Formula, Symmetry, Case, Functional, Remark, Result
IGZO, P2/m, "nearest-neighbor Li_Zn–V_O pair, Ga and Zn ordered in rows, charge +1, on the O site with 1 Zn at 1.98 Å and 3 In at 2.15 to 2.17 Å", r²SCAN, -, Bader effective charge of an individual Zn atom at a distance of 3.3 Å from the defect center 1.33 e; Bader effective charge of an individual Ga atom at a distance of 3.4 Å from the defect center 1.92 e; Bader effective charge of an individual O atom at a distance of 3.4 Å from the defect center -1.25 e; Bader effective charge of an individual O atom at a distance of 3.6 Å from the defect center -1.28 e; Bader effective charge of an individual O atom at a distance of 3.7 Å from the defect center -1.28 e; Bader effective charge of an individual Ga atom at a distance of 3.8 Å from the defect center 1.93 e
wurtzite zinc oxide, P6_3mc, "V_O, charge 0", r²SCAN, the vacancy's electrons may be shared out unevenly, 4-atom average of the Zn net atomic charge (Bader) at 1.7 Å from the defect center 0.96 e; 6-atom average of the O net atomic charge (Bader) at 3.1 Å from the defect center -1.27 e; 6-atom average of the O net atomic charge (Bader) at 3.2 Å from the defect center -1.27 e; Bader effective charge of an individual Zn atom at a distance of 3.3 Å from the defect center 1.26 e; 2-atom average of the O net atomic charge (Bader) at 5.2 Å from the defect center -1.27 e